{"compound": "Sn2Si4CGe5", "space_group": "R3", "method": "r²SCAN", "electronic DOS in a window of about ±0.4 eV centered on the Fermi energy [states/eV per atom]": 0.099}
{"compound": "Bi4V2O11", "space_group": "No. 2", "system": "Mo substitutional on vanadium, 1/4 substitution", "method": "PBEsol", "substitution energy E_sub [eV]": 2.29}